FeNbO4 (Cmmm), +2% biaxial strain in the (001) plane; DFT-PBEsol (remark: not the ground state; doubtful); average DOS within approximately ±0.2 eV of the Fermi level 0.176 states/eV per atom; spin polarization ratio near the Fermi energy -31.01 %
BaSrIrO4 (I4mm), +1.5% shear strain between [110] and [001]; DFT-PBEsol; average nearest-neighbor distance 2.152 Å; minimum first-shell distance around Ba 2.505 Å; longest Ba–neighbour distance in the first coordination sphere 2.852 Å
PZT 50/50 (Pb₂ZrTiO₆) (P4mm); DFT-PBEsol; volume 13.4 Å³ per atom
Ga1 N6 Sc2 Y3 (P4mm); SevenNet-0 (machine-learned potential); wavenumber of the lowest-lying optical phonon at the Brillouin zone centre (negative if imaginary) -193.4 1/cm
ordered Ga₀.₅Al₀.₅P (P-4m2); DFT-PBE; volume 20.9 Å³ per atom
B2 ScRu (Pm-3m), +3% uniaxial strain along [110], other dimensions held; AM05+SOC; average DOS within approximately ±0.2 eV of the Fermi level 0.967 states/eV per atom; mean magnitude of the group velocity on the Fermi surface 4.913 10⁵ m/s
WC-type tantalum nitride, +2.4% uniaxial strain along [1-100], other dimensions held; vdW-DF; wavenumber of the lowest-lying optical phonon at the Brillouin zone centre (negative if imaginary) 464.6 1/cm
PtNiGeSi (Pmn21), +2.4% biaxial strain in the (100) plane; DFT-PBE; volume 14.9 Å³ per atom